Simulation summary

α-cristobalite SiO2(101) with 4.9 single silanols per nm², band of the O-H stretch of hydrogen-bonded OH bonded to Si (the lower in wavenumber of 2 such; one mode per cell) at the reacting site after the step O-H* + SiPh(OMe)3 → O-SiPh(OMe)2* + MeOH, 1.6 nm² cell by r2SCAN+rVV10 (remark: such values missed their lab check in r2SCAN+rVV10; the product may have lower forms) => harmonic wavenumber 3364 cm-1, harmonic wavenumber with D in place of H 2456 cm-1
chlorinated m-HfO2(-111) with 9.2 Cl/nm², reaction Hf* + Cl* + CH4(g) → Hf(CH3)* + HCl(g) at a top Hf atom (originally bonded to 4 O and 3 Cl), cell area 1.31 nm² by RPBE//r2SCAN+rVV10 (remark: not checked against measurements; includes the strain of a crowded layer; may include a rearrangement of the surface) => reaction energy of the ligand's uptake -0.02 eV
the aqueous cleavage of the Si-H bond of Si(SiH3)3-H (a cluster model of silicon) by HF, 3 further explicit waters, etchant at 1 mol/L, direct path with no adduct by PBE0-D3(BJ)/SMD//B3LYP-D4 (remark: this method missed its lab check) => Gibbs energy of the reactant complex relative to the separated reactants (25 °C) 31.5 kJ/mol, Gibbs energy of the transition state relative to the separated reactants (Si-F forms, Si-H breaks and 4 H transfers, 25 °C) 106.4 kJ/mol, Gibbs energy of the product complex relative to the separated reactants (25 °C) -2.5 kJ/mol
4H-SiC, interstitial O paired with interstitial F (O_{i}–F_{i}), 4H polytype, charge -1, Cs symmetry, local vibrational mode: the only one, an asymmetric C-O-Si stretch by PBEsol at r2SCAN's lattice => harmonic wavenumber 1159 cm-1
isolated system of one neutral iron atom and one neutral selenium atom, lowest potential curve found, separated-atom asymptote set to zero by scalar-relativistic ωB97M-V (remark: not checked against measurements) => interaction energy (0.25 Å apart) 9200.4 eV, interaction energy (0.3 Å apart) 6025.5 eV, interaction energy (0.35 Å apart) 4100.4 eV, interaction energy (0.4 Å apart) 2772.5 eV, interaction energy (0.45 Å apart) 1938.1 eV, interaction energy (0.5 Å apart) 1402.2 eV
amorphous InGaZnO4 bearing 6.9 OH groups per square nanometer, Si atom (in C6H15O3Si; bonded to 3 O, and to O of the surface) of the adsorbed product of the step O-H* + Si(OEt)4 → O-Si(OEt)3* + EtOH, adsorbed at an areal density of 0.86/nm² by r2SCAN+rVV10 (remark: one small patch, and a learned potential made the glass; the surface is metastable, as it has a lower form; the product may have lower forms) => shortest bond length Si-O 1.62 Å, longest bond length Si-O 1.64 Å, bond length Si-O (to the surface) 1.60 Å, height above the adsorbate-free surface's top heavy atom 1.0 Å
surface reaction SiCl3I(a) → SiCl2I(a) + Cl(a) on the Si termination of HfSi(210) (unit cell axes b < c < a) by rev-vdW-DF2 (remark: this method missed its lab check; an adsorbate has partly split; it probably has a faster way to split; no saddle was found on the path) => energy of the proposed path's top above the adsorbed reactant 0.02 eV
isolated system of one neutral iron atom and one neutral ruthenium atom, lowest state found, head-on (180° c.m. scattering), c.m. energies by scalar-relativistic ωB97M-V (remark: not checked against measurements) => distance of closest approach (at 1000 eV) 0.599 Å, distance of closest approach (at 3000 eV) 0.4212 Å
P in place of one Si atom 2.7 Å below the Si-terminated hexagonal MoSi2(10-11) surface by rev-vdW-DF2 (remark: this method missed its lab check on pure metals) => substitution energy (P taken from gaseous PH3 minus 3/2 H2, Si returned to solid Si) -0.17 eV, segregation energy (from the like site 4.5 Å deep, negative if this site is favored) -0.09 eV
gaseous SiCl(NH3)⁻, triplet, in loosely held pieces, anion of: amminechlorosilicon by ωB97M-V//ωB97X-D3(BJ) (remark: the singlet is spin-contaminated, so the true gap is probably about twice this) => electronic energy of the singlet relative to the triplet 0.28 eV
Ru(acac)3 → Ru(acac)2 + acac (reactant and products adsorbed on Ru(10-11)), acac: acetylacetonate by RPBE//rev-vdW-DF2 (remark: close to its periodic image, so may depend on the cell's size) => activation barrier from the adsorbed reactant 0.28 eV
Ga2O3 with an amorphous structure, O atom (bonded to 3 Ga at 1.82 to 1.98 Å) (the lower in coupling of 2 such), quenched, defect-free, sample ID 4 by LAK on r2SCAN geometries (remark: such values missed their lab check; a learned potential made the glass) => quadrupole coupling C_Q of ¹⁷O -5.46 MHz
PCl3 adsorbed on Si(100)-(2×1), with one OH and one H on each dimer, and every OH on the same side of the row, coverage 0.85 per nm², reacted: split into PCl2 (on Si) and Cl (on Si), 1 P-Cl bond opened by RPBE-D3//r2SCAN+rVV10 (remark: not checked against measurements; other products may be lower) => reactive adsorption energy from the gas (negative if exothermic) -0.97 eV
Mo(NH)Br4* → MoBr4* + NH* on the Mo/N-terminated β-Mo2N(001) surface by r2SCAN+rVV10//rev-vdW-DF2 (remark: this method puts whole depositions too far uphill; may include the slab's own magnetism) => reaction energy (each species adsorbed separately) -0.96 eV
dissociation of adsorbed BN into adsorbed B and N on Al/Rh-terminated RhAl(110) by harmonic transition-state theory on r2SCAN+rVV10//rev-vdW-DF2 (remark: the same calculation in rev-vdW-DF2 missed its lab check on barriers) => log10 of the forward rate constant in s⁻¹ (200 °C) -6.7, log10 of the forward rate constant in s⁻¹ (300 °C) -3.3, log10 of the forward rate constant in s⁻¹ (400 °C) -0.8, log10 of the backward rate constant in s⁻¹ (300 °C, per site at unit coverages) 4.5
gas-phase electron-impact dissociative ionization AlH(OH) + e⁻ → H⁺ + Al(OH) + 2e⁻ by ωB97M-V//ωB97X-D3(BJ) (remark: not checked against measurements) => thermochemical threshold energy at 0 K 14.76 eV
amorphous In-Ga-Zn oxide (In:Ga:Zn = 1:1:4), O atom (bonded to 1 In, 1 Ga and 1 Zn; to 1 In, 1 Ga and 2 Zn without the defect; 3.77 Å from the defect) at interstitial H (charge +1; as a hydroxyl; nearest metals Ga at 2.4 Å, Zn at 2.6 Å, In at 2.6 Å, Ga at 3.1 Å and Ga at 3.5 Å) by r²SCAN (remark: not checked against measurements; a learned potential made the glass; without the cell's charged background, about 0.2 eV higher per unit of positive charge; with the core hole its sign may differ) => initial-state O 1s binding-energy shift (relative to its element's mean in the defect-free film) -0.19 eV, initial-state O 1s binding-energy shift (relative to the same atom without the defect) -0.01 eV
NbAs in I41md, #109, freestanding 1.77 nm (001) film, 12-atomic-layer slab, asymmetric termination, ordered F adsorption on the Nb-terminated top side at a coverage of 8.3 × 10¹⁴ atoms/cm² by r²SCAN => density of states at the Fermi level (per atom of the conductor) 0.325 states/(eV atom)
a 6-atom Ni cluster on monolayer WSe2, unreacted with the surface by rev-vdW-DF2 (remark: the same calculation in r2SCAN+rVV10 missed its lab check; the flat form isn't level) => energy of the heaped or upright form less the flat-lying form -1.05 eV
bromellite (BeO), Si atom occupying a Be lattice site (Si_{Be}), uncharged by HSE06 => on-site force constant of Si (softest direction) 25.3 eV/Å², on-site force constant of Si (intermediate direction) 30.5 eV/Å², on-site force constant of Si (stiffest direction) 35.0 eV/Å²
Ir in Fm-3m, #225, La dissolved by r²SCAN (remark: this method missed its lab check on differences between solutes; may not be converged with the cell's size; this route is in doubt) => equilibrium activation energy of diffusion by vacancies, from its most stable site 2.99 eV
isolated system of one neutral beryllium atom and one neutral tin atom, lowest potential curve found, separated-atom asymptote set to zero by scalar-relativistic r2SCAN (remark: not checked against measurements) => interaction energy (0.9 Å apart) 64.70 eV, interaction energy (1 Å apart) 42.58 eV, interaction energy (1.1 Å apart) 28.76 eV, interaction energy (1.2 Å apart) 19.71 eV, interaction energy (1.3 Å apart) 13.54 eV, interaction energy (1.4 Å apart) 9.209 eV
β-Si3N4, interstitial Ti (Ti_{i}) by HSE06 (remark: a lower state may be missing; this method missed its lab check on levels) => emission width at 300 K (electron capture at charge +2) 0.53 eV
the aqueous equilibrium [TaO(OH)3(H2O)2] + C7H5NO4 ⇌ [Ta(C7H3NO4)(OH)3(H2O)] + 2 H2O, ligand, in any protonation state: dipicolinate by PBE0-D3(BJ)/SMD//B3LYP-D4 with 12 explicit outer waters (remark: not checked against measurements, and ωB97M-V/SMD's mean absolute error on binding constants is 1.8 log units) => log10 of the equilibrium constant at 25 °C 13.3
surface dissociation step C2H2* + * → CHC* + H* on Ni/Si-terminated NiSi(111) by optB88-vdW//rev-vdW-DF2 (remark: not checked against measurements) => reaction energy (each species adsorbed separately) 0.70 eV
amorphous multicomponent oxide with In, Ga and Zn cations in a mole ratio of 3:1:1, In atom (bonded to 5 O at 2.06 to 2.18 Å), quenched, defect-free, sample ID 1 by LAK on r2SCAN geometries (remark: such values missed their lab check, which had only other elements; a learned potential made the glass) => quadrupole coupling C_Q of ¹¹⁵In -208 MHz
H at an interstitial site in amorphous In-Ga-Zn oxide (In:Ga:Zn = 4:2:3 at. ratio) by HISS (remark: a learned potential made the glass; not checked against measurements; some of its traps are shallow in r2SCAN, and may ionise in a larger cell) => standard deviation over sites of the energy as a hydroxyl beside two trapped electrons less that as a hydride (charge -1) 0.43 eV
sapphire (Al2O3), O self-interstitial paired with an O self-interstitial (O_{i}–O_{i}), charge +1, spin 1/2, about C1 symmetry, nucleus: Al with 6 O at 1.77 to 2.16 Å, 2.85 Å from the atom with the most spin by PBEsol on HSE06 geometries => quadrupole coupling eQVzz/h of ²⁷Al -10.0 MHz, net spin on the atom (in its Voronoi cell) 0.002 electrons
C3H3N2⁻(aq), singlet; ligand, in any protonation state: pyrazole by B3LYP-D4/C-PCM with no outer waters => highest harmonic wavenumber 3231 cm-1
entrance-channel complex of the gas-phase WF5 + H → WF4 + HF abstraction, calculated as a singlet by PW6B95-D3(BJ)//ωB97X-D3(BJ) (remark: not checked against measurements; strong spin-orbit coupling is left out) => enthalpy at 298 K relative to the separated reactants -202.0 kJ/mol
gas-phase dissociative ionization e⁻ + Zn(SMe) → Zn⁺ + SMe + 2 e⁻ by B2GP-PLYP-D3(BJ)//ωB97X-D3(BJ) (remark: not checked against measurements) => thermochemical threshold energy at 0 K 10.22 eV
bare W(110) surface, reaction MoO2Cl2 → MoO2Cl* + Cl* at a full inhibitor layer of acetic acid (bound by AcOH → C2H3O2* + ½ H2; 7.4 per nm²), surface cell area 1.48 nm², p = 10 Pa by transition-state theory on rev-vdW-DF2//r2SCAN+rVV10 (remark: not checked against measurements; from a constrained structure, not a true saddle; the inhibitors move aside, over an unknown barrier; with estimated vibrations) => log10 of the reverse rate constant in s⁻¹ (400 °C) 9.5